First-principles data

Compound; System; Method; Remark; Adsorption energy (negative if bound) [eV]
NH2 adsorbed on bare β-Si3N4(0001); coverage 0.67 per nm², intact; rev-vdW-DF2//r2SCAN+rVV10; "not checked against measurements; the surface is metastable, as it has a lower form"; -3.41